corundum (alumina), yttrium incorporated on the aluminum sublattice next to an aluminum vacancy defect, charge 0, spin 1/2, about C1 symmetry, nucleus: Al with 6 O at 1.83 to 1.98 Å, 1.98 Å from the atom with the most spin by HSE06 (remark: a lower, rearranged state exists) → ²⁷Al CQ 5.45 MHz, quadrupole asymmetry parameter 0.56, net spin within the atom's Voronoi cell -0.006 electrons, integrated s spin density inside the atomic PAW sphere -0.001 electrons, p-orbital spin population in the atom's PAW sphere -0.003 electrons, Nd↑ − Nd↓ in the atom's PAW sphere -0.002 electrons
wurtzite aluminum nitride (space group P63mc), carbon incorporated on the nitrogen sublattice next to oxygen incorporated on the nitrogen sublattice, charge -1, spin 1/2, about Cs symmetry, nucleus: Al with 4 N at 1.86 to 1.91 Å, 3.11 Å from the atom with the most spin, mean of 2 alike by PBEsol on HSE06 geometries (remark: this charge is never the stable one) → ²⁷Al CQ -2.96 MHz, net spin within the atom's Voronoi cell 0.011 electrons